DFT results

| Formula | Symmetry | Method | Result |
|---|---|---|---|
| HfTa3Si2 | Fmm2 | BEEF-vdW | density of states N(E) averaged over approximately E$_{F}$ ± 0.2 eV 0.576 states/eV per atom |
| RhCu$_{2}$Al | P4/mmm | DFT-PBEsol | density of states N(E) averaged over approximately E$_{F}$ ± 0.2 eV 0.263 states/eV per atom; avg. Fermi velocity v$_{F}$ 6.729 10⁵ m/s; isotropic shear modulus μ (Hill approximation) 83.41 GPa; Hill-averaged Young's modulus 217.6 GPa; C11 251.1 GPa; C12 174.7 GPa |
| SrZn$_{3}$Ga | I4mm | r2SCAN+D3(BJ) | density of states N(E) averaged over approximately E$_{F}$ ± 0.2 eV 0.402 states/eV per atom |
| CdYZn$_{4}$ | P6/mmm | AM05 | density of states N(E) averaged over approximately E$_{F}$ ± 0.2 eV 0.429 states/eV per atom |